[PET-OMat-S (machine-learned potential)] CuAu-type BiLi, substitutional Ag impurity at the Bi site, 1 of 16 replaced: ΔE_sub = 0.13 eV
[PBE] Al2Ni3Sb2 (space group Cm, #8), (010)-oriented surface, 3.9 Å thick: density of states within about 0.2 eV of the Fermi energy = 0.685 states/eV per atom
[r2SCAN] PtCoSi2 (space group Pmn2_1, #31), substitutional Ga impurity at the Pt site, 1 of 8 replaced: density of states within about 0.4 eV of the Fermi energy = 0.260 states/eV per atom
[BLYP] Al3Ru2 (space group I4/mmm, #139), (001)-oriented surface, 14.3 Å thick: E_surf = 0.83 J/m2